Computed values

Formula; Space group; Case; Functional; Remark; Surface energy [J/m²]
MAX-phase Mo2GaC(10-12) surface; -; -; r2SCAN meta-GGA; -; 2.03
Mg2TlSn2As5(01-1) surface; P1; -; r²SCAN+rVV10; perhaps lowered by a distortion; 0.73
WOTe7Cl5; Pcca; (100) surface; r²SCAN+rVV10; -; 0.30
MgHf2N3; Pnma; (101) surface; r2SCAN meta-GGA; -; 1.76
Ba2BiRuO6; P63/mmc; (10-10) surface; r2SCAN meta-GGA; -; 0.60
KNa11BiNb3O16(-111) surface; P1; -; r2SCAN meta-GGA; -; 0.47
NaBaSnTaO6(100) surface; F-43m; -; r2SCAN meta-GGA; may be polar; 1.25
PtIn(10-10) surface; P6/mmm; -; r2SCAN meta-GGA; -; 1.27
Al3SbAs2(100) surface; Imm2; -; r²SCAN+rVV10; -; 0.87
Li4Pt7As6(110) surface; Im-3m; -; r2SCAN meta-GGA; -; 0.97
KAuIn2S4(01-12) surface; P-3m1; -; r²SCAN+rVV10; -; 0.39
Li3Ti5Ir3Pt2Sn5(118) surface; I-4m2; -; r²SCAN+rVV10; -; 2.06
AcCuSb2(201) surface; P4/nmm; -; r²SCAN+rVV10; -; 0.95
Hf4SiN2(110) surface; Cmcm; -; r2SCAN meta-GGA; -; 2.10
La7Ti8Sb8O45(BO3); P3; (10-11) facet; r2SCAN meta-GGA; may be polar; 0.98
Ni6IrZn3Ga2(02-1) surface; P1; no spin; r2SCAN meta-GGA; -; 1.68